Simulation summary

Compound & Space group & System & Theory & Result \\
\hline
tetragonal Sr-Pd-Al compound SrPdAl$_3$ & I4mm & - & PBEsol & formation energy -0.53 eV per atom \\
rhombohedral cesium magnesium arsenide Cs$_4$MgAs$_2$ & R$\bar{3}$m & - & SevenNet-0 (machine-learned potential) & elastic stiffness coefficient c$_{44}$ 4.31 GPa; Poisson's ratio (Hill) 0.307; speed of sound (longitudinal, polycrystalline) 1.994 km/s; polycrystalline transverse sound velocity 1.051 km/s; Debye characteristic temperature from elastic data 94.86 K \\
triclinic ordered Cd$_{0.375}$Hg$_{0.625}$O & P1 & at 2 GPa & PET-OMat-S+D3(BJ) (machine-learned potential) & mean atomic volume 14.6 Å^3/atom \\
CsPbSiO3F & P-6m2 & - & r²SCAN & calculated smallest direct gap 4.102 eV \\